| Formula | Functional | Remark | Interfacial electron transfer into the electrode per unit area (Bader charge analysis) [per nm²] |
|---|---|---|---|
| stack of monoclinic HfO2(010) between Pt(111) electrodes | HSE06 | one small model of the interface; run without spin | 0.69 |